Computed values

Q: What does LDA give for SnGe [R-3m]?
A: The density of states at the Fermi level is 0.187 states/eV per atom.

Q: What does PBE give for Cd$_{2}$ZnS$_{2}$Se [P3m1]?
A: The volume is 25.3 Å³/atom.

Task: estimate the PBEsol result for MgZnW$_{2}$O$_{8}$ [P2] (+1% [001] uniaxial strain).
Answer: mean electron effective mass 1.91 m_e

Q: What does PBEsol give for La2ScInO6 [Fm-3m]?
A: The volume is 13.5 Å³/atom.

Q: What does PBE give for InAlPSb [Pmm2] ([010]–[100] shear strain: +4.5%)?
A: The lowest optical phonon at the zone centre (negative if imaginary) is 65.03 cm⁻¹.

Task: estimate the HSE06 result for Cd$_{3}$Hg$_{3}$S$_{5}$Se [P3m1].
Answer: theoretical band gap 0.93 eV

Q: What does PBE give for PtNi3 [R-3m] (spins ferromagnetic)?
A: The net magnetic moment is 0.58 μB/atom.
In the lab, Ni0.75Pt0.25 (alloy) shows a saturation moment per atom of 0.44 μB.

Q: What does r2SCAN give for SnCO$_{4}$ [C2/m]?
A: The mean electron effective mass is 0.51 m_e.

Q: What does r2SCAN+D3(BJ) give for sulphur (S) [P3$_{2}$21]?
A: The density is 2.145 g/cm³, the mean distance to the nearest neighbour is 2.062 Å, the lattice constant a is 4.428 Å, the lattice constant c is 4.384 Å and the mean distance from the S site to its 2 nearest neighbours is 2.062 Å.
In experiments on S (rhombic α, Fddd), the density is 2.07 g/cm³ (293 K).

Q: What does PBE give for GeSiO$_{4}$ [P2$_{1}$/c] (+2.4% biaxial strain in (010), no Poisson relaxation)?
A: The mean electron effective mass is 0.29 m_e.

Task: estimate the PBEsol result for Li$_{4}$Fe$_{3}$NiO$_{8}$ [R$\bar{3}$m].
Answer: formation energy -1.58 eV/atom

Task: estimate the PBE result for Heusler TiFe$_{2}$Sn (remark: doubtful: so small a gap may close between the k-points).
Answer: theoretical band gap 0.02 eV

Task: estimate the PBE result for Ge2ZrTiO6 [Pmm2] (remark: doubtful: it includes the strain energy of another functional's geometry).
Answer: formation energy -2.20 eV/atom

Q: What does PBE give for Cd$_{2}$Zn$_{4}$S$_{3}$Te$_{3}$ [Cm] (biaxial ε$_{∥}$ = +1%, (001) plane) (remark: doubtful)?
A: The hole mass (harmonic mean over directions) is 0.203 m_e.

Q: What does PBE+U give for Cs$_{2}$RbFeF$_{5}$ [P4/mbm]?
A: The theoretical gap between filled and empty bands at the mesh's k-points, which can be wider than the band gap (0 if under 0.1 eV) is 3.66 eV.

Task: estimate the r2SCAN result for YSc$_{4}$InN$_{6}$ [C2/m] (biaxial ε$_{∥}$ = +0.8%, (001) plane).
Answer: lattice constant a 5.672 Å, lattice constant b 9.903 Å, lattice constant c 5.608 Å, density 5.230 g/cm³, mean distance to the nearest neighbour 2.251 Å and shortest distance from Y to its first shell of neighbours 2.316 Å

Task: estimate the PBEsol result for Sr$_{2}$HfZrO$_{6}$ [I4/m] (biaxial ε$_{∥}$ = +0.8%, (001) plane).
Answer: strain normal to the (001) plane -0.392 %

Q: What does PBE give for CrIrSi [Pnma]?
A: The largest spin moment on one atom is 2.740 μB.

Q: What does LDA give for Ag2In [P63/mmc]?
A: The density of states within about 0.2 eV of the Fermi level is 0.251 states/eV per atom.

Q: What does PBE give for SrAl2Si2 [P-3m1] (+2% uniaxial strain along [0001])?
A: The theoretical band gap is 0.00 eV.

Task: estimate the PBEsol result for IrNiGeSi [Pmc21] (-1% uniaxial strain along [010]).
Answer: longest distance from Ge to its first shell of neighbours 2.772 Å and mean transverse strain 0.389 %

Task: estimate the r2SCAN result for GaAl2As3 [P3m1] (-2.4% biaxial strain in the (0001) plane).
Answer: energy relative to the unstrained cell 15.03 meV/atom and mean in-plane stress, positive in tension -4.517 GPa

Task: estimate the RPBE result for WSiC$_{2}$ [P3m1] (remark: doubtful: it includes the strain energy of another functional's geometry).
Answer: formation energy 0.22 eV/atom

Q: What does r2SCAN give for PdAuAg$_{6}$ [P4/mmm] (biaxial ε$_{∥}$ = -0.8%, (001) plane)?
A: The volume is 16.9 Å³/atom.

Q: What does PBEsol give for AlB$_{3}$As$_{4}$ [P$\bar{4}$3m] (remark: without LO-TO splitting)?
A: The highest zone-center phonon frequency is 635 cm-1.

Q: What does revPBE give for V$_{3}$Mn$_{3}$Pb$_{2}$ [Pm] (with the lattice vectors of V$_{3}$Mn$_{3}$Sn$_{2}$) (remark: doubtful)?
A: The density of states within about 0.2 eV of the Fermi level is 0.723 states/eV per atom, the spin polarisation near the Fermi level is 12.36 % and the largest spin moment on one atom is 1.982 μB.

Q: What does PBE give for Fe$_{2}$CoPd [Imm2] (with the lattice vectors of Fe$_{2}$CoNi)?
A: The mean distance to the nearest neighbour is 2.470 Å and the mean distance from the Pd site to its 12 nearest neighbours is 2.526 Å.

Task: estimate the PBE result for YSc$_{3}$InN$_{5}$ [Cm].
Answer: hole mass (harmonic mean over directions) 0.525 m_e

Q: What does PBE0@PBE give for wurtzite MgO [P63mc]?
A: The theoretical smallest direct gap is 5.791 eV.
As measured, MgO (rocksalt, Fm-3m) has a band gap of 7.5 eV (direct).

Q: What does PBEsol give for rock-salt lutetium monotelluride [Fm$\bar{3}$m]?
A: The density of states within about 0.2 eV of the Fermi level is 0.545 states/eV per atom, the mean Fermi velocity is 8.215 10⁵ m/s, the shear modulus (Hill average) is 21.42 GPa, the Young's modulus (Hill average) is 58.69 GPa, the elastic constant C11 is 194.0 GPa and the elastic constant C12 is 15.90 GPa.

Q: What does SevenNet-0 (machine-learned potential) give for Hg$_{2}$SeTe [R$\bar{3}$m]?
A: The volume is 26.8 Å³/atom.

Q: What does PET-MAD-S 1.6 (machine-learned potential) give for ScB$_{5}$P$_{6}$ [Amm2] (remark: doubtful: it includes the strain energy of another functional's geometry)?
A: The formation energy is 0.12 eV/atom.